Calculated properties

vdW-DF3-opt2 run on KRbF4 (#65) (remark: doubtful: the cell and its end members may not have kept one structure) finished: mixing energy relative to RbF2 and KF2 in the I4/mmm structure = 8.047 meV atom⁻¹